Calculated properties

[LAK on r2SCAN geometries] amorphous InGaZnO4 (cooled at 270 K/ps), O atom (bonded to 1 In and 3 Zn; to 4 Zn without the defect; 2.80 Å from the defect) at interstitial H (charge -1; as a hydroxyl; nearest metals Ga at 2.5 Å, Zn at 2.6 Å, Zn at 2.7 Å, In at 2.7 Å and Zn at 2.8 Å) (remark: such values missed their lab check; a learned potential made the glass; it may ionize in a larger cell; metals trap two of the electrons, and in HSE06 such forms are almost never as stable as charge +1; includes a lasting rearrangement of the glass): quadrupole coupling C_Q of ¹⁷O = 2.77 MHz